Formula; Symmetry; Functional; DOS within ~0.4 eV of EF [states/eV per atom]
ordered Ta0.5Nb0.5N; No. 6; revTPSS; 0.128
Al2Rh; P4/mmm; MS2; 0.379